Li3Ag3PAs (space group P3m1), at 10 GPa
functional: DFT-PBE
near-Fermi-level density of states (DOS, window half-width ≈ 0.2 eV): 0.059 states/eV per atom